DFT results

FeGeOSe (#29) was studied in r²SCAN shifted to the HSE06 gap, where its n_a(589 nm) equals 2.78, its refractive index along the b axis at 589 nm equals 2.62 and its refractive index for 589 nm light polarised parallel to the c-axis equals 3.05.
Within r²SCAN+rVV10 shifted to the HSE06 gap, BaMgSnAs2 (#36) is found to have a n_a(589 nm) of 3.96, a refractive index along the b axis at 589 nm of 3.60 and a refractive index for 589 nm light polarised parallel to the c-axis of 3.57.
C6H12CuN2O8 (#43) was studied in r²SCAN+rVV10 shifted to the HSE06 gap, where its n_a(589 nm) equals 1.52, its refractive index along the b axis at 589 nm equals 1.69 and its refractive index for 589 nm light polarised parallel to the c-axis equals 1.62.
Within r²SCAN+rVV10 shifted to the HSE06 gap, KBiHgBr6 (P312) is found to have an ordinary-ray index of refraction at a wavelength of 589 nm of 2.12 and a refractive index for 589 nm light polarised parallel to the c-axis of 2.09.
K2Ti(O2)F4·H2O (#14) was studied in r²SCAN shifted to the HSE06 gap, where its refractive index at 589 nm for light polarized almost perpendicular to the bc plane equals 1.52, its RI at 589 nm (6° from the c axis) equals 1.56 and its refractive index along the b axis at 589 nm equals 1.62.
Within r²SCAN shifted to the HSE06 gap, Rb3CuO3 (#2) is found to have a refractive index for 589 nm light polarised at an angle of 39° to the a-axis of 1.73, an index of refraction at 589 nm almost perpendicular to the ab-plane of 2.07 and a refractive index for 589 nm light polarised at an angle of 42° to the b-axis of 2.45.
Within r²SCAN shifted to the HSE06 gap, Yb(CO3)(OH) (P212121) is found to have a n_a(589 nm) of 1.75, a refractive index along the b axis at 589 nm of 1.71 and a refractive index for 589 nm light polarised parallel to the c-axis of 1.74.
Hf2(AsO4)2(SO4) (Cc) was studied in r²SCAN shifted to the HSE06 gap, where its refractive index for 589 nm light polarised at an angle of 49° to the a-axis equals 1.65, its RI at 589 nm (14° from the c axis) equals 1.66 and its refractive index along the b axis at 589 nm equals 1.66.